Computed values

compound; symmetry; functional; result
Au4InSnBi2; Imma; r²SCAN; "mean Bader charge (Au) -0.69 e; mean Bader charge (In) 0.77 e; mean Bader charge (Sn) 0.78 e; mean Bader charge (Bi) 0.61 e"
Sn2O9P2; Pnma, orthorhombic; r²SCAN; "mean Bader charge (Sn) 2.70 e; mean Bader charge (P) 3.89 e; mean Bader charge (O) -1.46 e"